At the GGA-PBEsol level, CaNiGa₆ (space group No. 123) shows a lowest optical phonon at the zone centre (negative if imaginary) of 58.90 cm⁻¹. At the SevenNet-0 (machine-learned potential) level, VTaFe₄ (space group No. 216) shows a lowest optical phonon at the zone centre (negative if imaginary) of 98.17 cm⁻¹. At the HSE06 hybrid DFT level, Y₅NiTe₄ (space group No. 87) shows a lowest optical phonon at the zone centre (negative if imaginary) of -112.0 cm⁻¹. At the HSE06+D3(BJ) level, C₃H₉In (space group No. 86) (at 4.5 GPa) shows a lowest optical phonon at the zone centre (negative if imaginary) of -136.2 cm⁻¹. At the EAM (force field) level, Fe₄Pt₄Ni (space group No. 139) shows a lowest optical phonon at the zone centre (negative if imaginary) of 68.00 cm⁻¹. At the CHGNet 0.3.0 (machine-learned potential) level, Sc₂Ti₂O₇ (space group No. 227) shows a lowest optical phonon at the zone centre (negative if imaginary) of -177.1 cm⁻¹. According to PET-OMat-S (machine-learned potential), Nb₂WO₈ (space group No. 8) has a lowest optical phonon at the zone centre (negative if imaginary) of 40.75 cm⁻¹. According to GGA-PBEsol, Pd5Bi (space group Cmme) has a lowest optical phonon at the zone centre (negative if imaginary) of 51.63 cm⁻¹. At the PET-OMAD-S (machine-learned potential) level, CdHg₄Te₅ (space group No. 82) shows a lowest optical phonon at the zone centre (negative if imaginary) of 12.54 cm⁻¹. At the HSE06 hybrid DFT level, MgHfPtZn (space group No. 131) shows a lowest optical phonon at the zone centre (negative if imaginary) of 24.29 cm⁻¹. At the MACE-MPA-0 (machine-learned potential) level, BaIrRhO6 (space group P312) shows a lowest optical phonon at the zone centre (negative if imaginary) of 78.63 cm⁻¹. According to PET-OMat-S+D3(BJ) (machine-learned potential), C₈H₈Br₄ (space group No. 14) (at 2 GPa) has a lowest optical phonon at the zone centre (negative if imaginary) of 32.65 cm⁻¹. At the GGA-PBEsol level, 2H delafossite copper gallium oxide shows a lowest optical phonon at the zone centre (negative if imaginary) of 54.28 cm⁻¹, a mean electronic relative permittivity of 5.932 and a long-wavelength refractive index (mean over directions) of 2.436. According to GGA-PBEsol, TaCu₂ (space group No. 71) has a lowest optical phonon at the zone centre (negative if imaginary) of 116.0 cm⁻¹. According to HSE06 hybrid DFT, LaCuAuSn₂ (space group No. 119) has a lowest optical phonon at the zone centre (negative if imaginary) of -34.86 cm⁻¹. According to MACE-MPA-0 (machine-learned potential), TaIr2 (space group Fd-3m) has a lowest optical phonon at the zone centre (negative if imaginary) of -100.3 cm⁻¹.